Simulation summary

Calculations on the Y-Ir compound YIr [Pm$\bar{3}$m] (in the LuIr lattice) with BLYP yield an elastic constant C44 of 58.14 GPa. With DFT-r2SCAN, we obtain for Au3Si [Fm-3m] a lowest optical phonon at the zone centre (negative if imaginary) of -89.03 cm⁻¹. With PET-OMat-S (machine-learned potential), we obtain for the Fe-Au-Ni compound FeAu$_2$Ni [P4/mmm] (remark: not the ground state; without LO-TO splitting) a highest zone-center phonon frequency of 206 cm-1. Calculations on the Co-Ir compound Co$_2$Ir [I4/mmm] with SCAN yield a volume of 12 Å³/atom. Calculations on Ga2PAs [Cm] with RPBE+D3 yield a computed smallest direct gap of 0.905 eV. In experiments on GaP0.5As0.5 (alloy, F-43m), the smallest direct gap is 2.04 eV (polycrystal, 1e+17 carriers per cm³, 300 K, electroreflectance). With DFT-r2SCAN, we obtain for niobium phosphide [P6$_3$/mmc] a density of states within about 0.2 eV of the Fermi level of 0.405 states/eV per atom. Calculations on gadolinium yttrium germanide (GdYGe$_2$) [Amm2] ((100) plane strained biaxially by +1%, remaining dimensions unchanged) with DFT-PBEsol yield a net magnetic moment of 1.8 μB/atom. Calculations on ordered PdSe$_{0.75}$S$_{1.25}$ [R3] with PET-OMat-S (machine-learned potential) yield a bulk modulus of 86 GPa. Calculations on Si$_2$CO$_6$ [C222] with DFT-PBEsol yield a formation energy of -2.2 eV/atom. With DFT-PBEsol, we obtain for α-zirconium monosilicide [Pnma] an elastic Debye temperature of 532.0 K. Calculations on Ag [Fm-3m] with PBE+D3 (remark: doubtful) yield a density of states within about 0.2 eV of the Fermi level of 0.265 states/eV per atom. Calculations on cesium lead cadmium chloride (Cs$_2$PbCdCl$_6$) [P4/mmm] ((001) plane strained biaxially by +1%, remaining dimensions unchanged) with DFT-PBEsol yield a hole mass (harmonic mean over directions) of 0.259 m_e, an energy relative to the unstrained cell of 1.062 meV/atom and a mean in-plane stress, positive in tension of 0.654 GPa. Calculations on PbSn4S5 [I4/mmm] with DFT-PBEsol yield a formation energy of -0.5 eV/atom. With HSE06@PBE, we obtain for a freestanding sheet of ordered SiAs$_{0.5}$P$_{0.5}$ (biaxially strained in plane by -1%) (remark: doubtful) an ionization energy of 5.9 eV. Calculations on ordered Cd$_{0.8}$Hg$_{0.2}$Se [I$\bar{4}$m2] (under biaxial strain of +2% in the (100) plane) with DFT-HSE06 yield a computed smallest direct gap of 0.965 eV. Calculations on molybdenum rhenium telluride (MoReTe$_4$) [P$\bar{6}$m2] with vdW-DF (remark: doubtful: it includes the strain energy of another functional's geometry) yield a formation energy of 0.2 eV/atom.